DFT results

r²SCAN gives CrTi<sub>5</sub>Sb<sub>2</sub> (space group I4/mcm, no. 140) an average volume per atom of 18 A^3/atom.
r²SCAN gives Al<sub>6</sub>ZrHf (space group I4mm, no. 107) an unscreened free-electron (Drude) plasma energy of 4.56 eV, a minimum Drude plasma frequency over polarization directions of 3.59 eV, a lowest bulk plasmon energy of 16.54 eV, an absorptance averaged over the solar spectrum in the opaque limit of 43 %, a visible light transmittance of a 10 nm film of 16 % and a width of the hyperbolic region of 0.00 eV.